First-principles data

Q: What does r²SCAN+rVV10 give for a free-standing (01-11) film of 6 cation layers cut from hexagonal (P-3m1) La2O3 (indexed on a 3.9 × 3.9 × 6.1 Å cell, at -2% biaxial strain, bare) (remark: not checked against measurements)?
A: The average cation Bader charge in cation layer 1 from the surface (averaged over both surfaces) is 2.07 e, the average cation Bader charge in cation layer 2 from the surface (averaged over both surfaces) is 2.08 e and the average cation Bader charge in cation layer 3 from the surface (averaged over both surfaces) is 2.07 e.